C-for-Si substitution in the near-interface region of the SiO2/4H-SiC(1-100) stack, 0.3 Å into the 4H-SiC from interface 2, at a site bonded to 3 C + 1 O
functional: HISS
remark: one site in one model; a metastable level in HSE06; includes a wider rearrangement of the stack; the same calculation in HSE06 missed its lab check
trap energy ET − EV for the +2/+1 transition, with EV of 4H-SiC: 1.23 eV

interstitial carbon close to the interface of Al2O3 with the (0001) face of 4H-SiC, 1.7 Å into the 4H-SiC from interface 2, the C face, (000-1), of 4H-SiC against Al2O3, bonded to 2 C at charge +2, bonded to 2 C + 1 Si at charge -2
functional: TASK
remark: one site in one model; includes a wider rearrangement of the stack; the defect moves or rebonds away from this site; not converged with the cell's size; the same calculation in HSE06 missed its lab check
trap energy ET − EV for the +2/0 transition, with EV of 4H-SiC: 1.11 eV
trap energy ET − EV for the 0/-1 transition, with EV of 4H-SiC: 1.43 eV
trap energy ET − EV for the -1/-2 transition, with EV of 4H-SiC: 2.33 eV